Compound, Symmetry, System, Method, Result
PbCd3Se2S2, C2, +4.5% shear deformation between [001] and [010], B3LYP, calculated minimum direct energy gap 3.060 eV
ZrTi3S8, R-3m, pressure: 3 GPa, PET-OMat-S (machine-learned potential), atomic volume 19.6 Å³ per atom
AlBN2, P-4m2, -, DFT (LDA), atomic volume 7.9 Å³ per atom
In5P2As3, Cm, pressure: 3 GPa, DFT-PBEsol, atomic volume 25.8 Å³ per atom